* YLuSc2O6 in #146, neutral Sc monovacancy (V_Sc) (site 2 of 2), 40-atom simulation cell: HSE06 mean radial shift ⟨Δr⟩ of the defect's first neighbours (negative if inward) 0.221 Å, largest displacement magnitude among host-lattice atoms 0.323 Å
* Ba2BiTaO6 in #148, neutral Ta-on-Ba antisite (Ta_Ba), 40-atom simulation cell: r2SCAN mean radial shift ⟨Δr⟩ of the defect's first neighbours (negative if inward) -0.835 Å, largest displacement magnitude among host-lattice atoms 0.906 Å
* MgCd2HgTe4 in #38, neutral Te monovacancy (V_Te) (next to 2 Cd and 2 Hg), 32-atom simulation cell: r2SCAN mean radial shift ⟨Δr⟩ of the defect's first neighbours (negative if inward) -0.228 Å, largest displacement magnitude among host-lattice atoms 2.229 Å
* WMoRu4Ir2 in #38, neutral Ir monovacancy (V_Ir), 32-atom simulation cell: r2SCAN mean radial shift ⟨Δr⟩ of the defect's first neighbours (negative if inward) -0.024 Å, largest displacement magnitude among host-lattice atoms 0.054 Å
* BaSn2O3 in #52, neutral Ba monovacancy (V_Ba), 24-atom simulation cell: r2SCAN mean radial shift ⟨Δr⟩ of the defect's first neighbours (negative if inward) 0.213 Å, largest displacement magnitude among host-lattice atoms 0.597 Å
* InGaWO6 in P-421m, neutral Ga-on-W antisite, 36-atom cell: r2SCAN mean radial shift ⟨Δr⟩ of the defect's first neighbours (negative if inward) 0.046 Å, largest displacement magnitude among host-lattice atoms 0.113 Å
* TiNb2Cu in #99, neutral Ti-on-Nb antisite (Ti_Nb) (next to 2 Cu, 8 Nb and 4 Ti), 32-atom simulation cell: r2SCAN mean radial shift ⟨Δr⟩ of the defect's first neighbours (negative if inward) -0.002 Å, largest displacement magnitude among host-lattice atoms 0.043 Å
* Fe2Ni7 in #162, neutral Ni-on-Fe antisite (Ni_Fe), 27-atom simulation cell: r2SCAN mean radial shift ⟨Δr⟩ of the defect's first neighbours (negative if inward) -0.002 Å, largest displacement magnitude among host-lattice atoms 0.057 Å
* Ga3Al5N7P in #156, neutral P-on-Ga antisite (P_Ga) (site 3 of 3), 48-atom simulation cell: r2SCAN mean radial shift ⟨Δr⟩ of the defect's first neighbours (negative if inward) -0.367 Å, largest displacement magnitude among host-lattice atoms 0.664 Å
* InAlB2P4 in #25, neutral P monovacancy (V_P) (site 1 of 3), 32-atom simulation cell: r2SCAN mean radial shift ⟨Δr⟩ of the defect's first neighbours (negative if inward) 0.071 Å, largest displacement magnitude among host-lattice atoms 0.477 Å
* CaCu3Sn4O12 in #204, neutral Sn monovacancy (V_Sn), 40-atom simulation cell: r2SCAN mean radial shift ⟨Δr⟩ of the defect's first neighbours (negative if inward) 0.130 Å, largest displacement magnitude among host-lattice atoms 0.958 Å
* BaAgGa6 in #123, neutral Ba monovacancy (V_Ba), 32-atom simulation cell: r2SCAN mean radial shift ⟨Δr⟩ of the defect's first neighbours (negative if inward) -0.047 Å, largest displacement magnitude among host-lattice atoms 0.053 Å